Calculated properties

crystal; system; functional; remark; ²⁷Al isotropic hyperfine coupling constant [MHz]; axial part b of the aluminum-27 hyperfine interaction (A∥ = A_iso + 2b) [MHz]
AlN; substitutional C impurity at the N site complexed with a substitutional C impurity at the N site, charge -1, spin 1/2, about Cs symmetry, nucleus: Al with 2 N at 1.89 Å and 2 C at 1.94 to 1.97 Å, 1.97 Å from the atom with the most spin; PBEsol on HSE06 geometries; the isotropic part lacks core polarization; -29.7; 12.1